Task: estimate the v2-sregTM result for In substituting for Sn (site 2 of 4) in Au5GaSn4 (P1) (1 in 12).
Answer: N(E) within ~0.4 eV of E_F 0.391 states/eV per atom

Task: estimate the DFT-PBEsol result for a neutral Au-on-In antisite in InAu6Hf (C2/m) (32-atom cell).
Answer: N(E) within ~0.4 eV of E_F 0.302 states/eV per atom